compound  symmetry  theory  result
tetragonal CoMnCrO4  P4_122  r2SCAN+U  first-neighbor distance r(Co–O) 1.93 Å; first-neighbor distance r(Cr–O) 1.99 Å; first-neighbor distance r(Mn–O) 2.01 Å
triclinic CsSbH2Br8  P-1  r2SCAN+rVV10  first-neighbor distance r(H–Br) 1.46 Å; first-neighbor distance r(Sb–Br) 2.57 Å; first-neighbor distance r(Cs–Br) 3.57 Å
orthorhombic CsGd2Ag3Te5  Cmcm  r2SCAN+rVV10  first-neighbor distance r(Ag–Te) 2.76 Å; first-neighbor distance r(Gd–Te) 3.08 Å; first-neighbor distance r(Cs–Te) 3.79 Å
monoclinic YNi2Sn2  C2/m  DFT-r2SCAN  minimum Ni–Ni interatomic distance 2.52 Å; first-neighbor distance r(Ni–Sn) 2.53 Å; first-neighbor distance r(Y–Ni) 3.00 Å
WNi9Al2  P4/mmm  DFT-r2SCAN  first-neighbor distance r(Ni–Al) 2.46 Å; minimum Ni–Ni interatomic distance 2.50 Å; first-neighbor distance r(W–Ni) 2.51 Å
monoclinic LiLa2Te4  P2_1/m  r2SCAN+rVV10  first-neighbor distance r(Li–Te) 2.60 Å; first-neighbor distance r(La–Te) 3.18 Å
NbCo2Ni  P4/mmm  DFT-r2SCAN  first-neighbor distance r(Co–Ni) 2.55 Å; first-neighbor distance r(Nb–Co) 2.55 Å
RbPaSe2Cl  P21/m  r2SCAN+rVV10  first-neighbor distance r(Pa–Cl) 2.64 Å; first-neighbor distance r(Pa–Se) 2.81 Å; first-neighbor distance r(Rb–Cl) 3.23 Å
LaCoPdP2  P4/nmm  DFT-r2SCAN  first-neighbor distance r(Co–P) 2.28 Å; first-neighbor distance r(Pd–P) 2.54 Å; first-neighbor distance r(La–P) 3.06 Å
RbPuSe4  P4/nbm  r2SCAN+rVV10  minimum Se–Se interatomic distance 2.40 Å; first-neighbor distance r(Pu–Se) 3.02 Å; first-neighbor distance r(Rb–Se) 3.53 Å
Pd8CuZn2  C2/m  DFT-r2SCAN  first-neighbor distance r(Pd–Zn) 2.60 Å; first-neighbor distance r(Pd–Cu) 2.62 Å
orthorhombic iodotrifluoromethane (CIF3)  Cmce  r2SCAN+rVV10  first-neighbor distance r(C–F) 1.33 Å; first-neighbor distance r(C–I) 2.17 Å
tetragonal FrYSe4  P4/nbm  r2SCAN+rVV10  minimum Se–Se interatomic distance 2.40 Å; first-neighbor distance r(Y–Se) 2.98 Å; first-neighbor distance r(Fr–Se) 3.74 Å
monoclinic Ce2NpZrN6  P2_1/c  DFT-r2SCAN  first-neighbor distance r(Np–N) 2.09 Å; first-neighbor distance r(Zr–N) 2.18 Å; first-neighbor distance r(Ce–N) 2.27 Å
Rb2SrV4O12  P4/nbm  DFT-r2SCAN  first-neighbor distance r(V–O) 1.64 Å; first-neighbor distance r(Sr–O) 2.60 Å; first-neighbor distance r(Rb–O) 2.90 Å
orthorhombic Fe5PdPt6  Cmmm  DFT-r2SCAN  first-neighbor distance r(Fe–Pt) 2.62 Å; minimum Fe–Fe interatomic distance 2.64 Å; first-neighbor distance r(Pd–Pt) 2.71 Å
monoclinic Li2BiNpTe4  P2/m  r2SCAN+rVV10  first-neighbor distance r(Li–Te) 3.03 Å; first-neighbor distance r(Bi–Te) 3.14 Å; first-neighbor distance r(Np–Te) 3.15 Å
NbNiGe2  P4/nmm  DFT-r2SCAN  first-neighbor distance r(Ni–Ge) 2.37 Å; minimum Ge–Ge interatomic distance 2.59 Å; first-neighbor distance r(Nb–Ge) 2.73 Å
orthorhombic ordered AuBr0.25Cl0.75  Cmm2  r2SCAN+rVV10  first-neighbor distance r(Au–Cl) 2.33 Å; first-neighbor distance r(Au–Br) 2.46 Å
rhombohedral BaPd12B6  R-3m  DFT-r2SCAN  first-neighbor distance r(Pd–B) 2.18 Å; first-neighbor distance r(Ba–Pd) 3.45 Å
monoclinic MnAu3Zn  P2_1/m  DFT-r2SCAN  first-neighbor distance r(Au–Zn) 2.72 Å; first-neighbor distance r(Mn–Au) 2.73 Å
tetragonal Mg5Rh2AgIn2  P4/mbm  DFT-r2SCAN  first-neighbor distance r(Mg–Rh) 2.62 Å; first-neighbor distance r(Rh–In) 2.82 Å; first-neighbor distance r(Mg–Ag) 2.94 Å
tetragonal SrCu9Si2  I4_1/amd  DFT-r2SCAN  first-neighbor distance r(Cu–Si) 2.38 Å; first-neighbor distance r(Sr–Cu) 3.18 Å
triclinic vanadium dioxide fluoride (VO2F)  P1  DFT-r2SCAN  first-neighbor distance r(V–O) 1.60 Å; first-neighbor distance r(V–F) 1.84 Å
Rb5Pb3Br12  P-62m  r2SCAN+rVV10  first-neighbor distance r(Pb–Br) 2.95 Å; first-neighbor distance r(Rb–Br) 3.36 Å
triclinic Co(SO4)2  P1  r2SCAN+U  first-neighbor distance r(S–O) 1.42 Å; first-neighbor distance r(Co–O) 1.86 Å
SrCa2Pd9  R-3m  DFT-r2SCAN  minimum Pd–Pd interatomic distance 2.68 Å; first-neighbor distance r(Ca–Pd) 3.07 Å; first-neighbor distance r(Sr–Pd) 3.11 Å
trigonal TlFeIrO6  P312  r2SCAN+U  first-neighbor distance r(Ir–O) 1.93 Å; first-neighbor distance r(Fe–O) 1.99 Å; first-neighbor distance r(Tl–O) 2.28 Å
monoclinic Zr2IrCu  P2_1/m  DFT-r2SCAN  first-neighbor distance r(Zr–Ir) 2.72 Å; first-neighbor distance r(Ir–Cu) 2.74 Å
monoclinic LiCaPuO5  C2/c  DFT-r2SCAN  first-neighbor distance r(Pu–O) 1.89 Å; first-neighbor distance r(Li–O) 1.92 Å; first-neighbor distance r(Ca–O) 2.28 Å
cubic Ta3IrAl2C  Fd-3m  DFT-r2SCAN  first-neighbor distance r(Ta–C) 2.19 Å; first-neighbor distance r(Ir–Al) 2.53 Å
monoclinic Ag2BiCl5  C2/c  r2SCAN+rVV10  first-neighbor distance r(Ag–Cl) 2.60 Å; first-neighbor distance r(Bi–Cl) 2.69 Å